First-principles data

Sr2MnO4, film, in (001) orientation,, about 12 Å thick, with Pb for the outermost Sr
functional: DFT (r2SCAN)
workfunction: 4.5 eV

B1 zirconium nitride, (001) slab, 18.2 Å film
functional: DFT (PBEsol)
workfunction: 2.3 eV
measured: ZrN (Fm-3m): work function 3.9 eV

Ta2NbC3 (No. 164), (10-10) slab, 5.4 Å film
functional: DFT-LDA
workfunction: 4.5 eV

Co2Pd, film, in (001) orientation,, about 12 Å thick ({110} on the underlying cubic axes), with Mn for the outermost Co
functional: DFT (PBEsol)
workfunction: 3.7 eV

TiNiSi4 (No. 166), (11-20) slab, 9.1 Å film
functional: DFT (PBEsol)
workfunction: 4.7 eV

GeSb2Te4, Si substituting for Sb (site 2 of 2) in a sheet, 12.5% Si
functional: optB88-vdW
remark: doubtful
workfunction: 4.7 eV

Ta5As4 (No. 87), (110) slab, 20.8 Å film
functional: DFT (PBE)
workfunction: 4.0 eV

GeBi2Te4 (No. 160), ultrathin sheet, 2 layers
functional: DFT-LDA
remark: doubtful
workfunction: 5.6 eV

monteponite (cadmium oxide), (110) slab, 8.5 Å film
functional: DFT (PBEsol)
workfunction: 4.9 eV

titanium disilicide, film, in (001) orientation,, about 8 Å thick, with Ta for the outermost Ti
functional: DFT-LDA
workfunction: 4.4 eV

TiMoSi2 (No. 31), (100) slab, 7.9 Å film
functional: DFT (PBEsol)
workfunction: 4.4 eV

MnP-type nickel monosilicide (No. 62), (001) slab, 14.0 Å film
functional: DFT (PBEsol)
workfunction: 4.5 eV
measured: NiSi (Pnma): work function 4.84 eV

ZrTa (No. 65), (010) slab, 7.2 Å film
functional: DFT (PBEsol)
workfunction: 4.3 eV

HfTaSe4, ultrathin sheet
functional: DFT (PBE)
workfunction: 4.8 eV

Be3Ni (No. 139), (100) slab, 4.7 Å film
functional: DFT (r2SCAN)
workfunction: 4.7 eV

TiSiGe (No. 22), (110) slab, 4.2 Å film
functional: DFT (PBEsol)
remark: doubtful
workfunction: 3.9 eV